bulk diffusion of Mg in Cu by rev-vdW-DF2 (remark: the same calculation in r2SCAN missed its lab check) -> activation energy for migration of the Mg–vacancy pair on Cu sites 0.70 eV
Mg diffusion along the coincidence interface of Cu(111) with C-terminated 3C-SiC(-1-1-1), matched at 13:9 surface cells, rotated by 13.9°, SiC strained by -1.4% and -1.4% by DFT-r2SCAN (remark: this method missed its lab check; an idealized interface) -> vacancy-mediated migration barrier of substitutional Mg on Cu sites along [-101], as an Mg–vacancy pair 0.98 eV, vacancy-mediated migration barrier of substitutional Mg on Cu sites along [1-21], as an Mg–vacancy pair 0.98 eV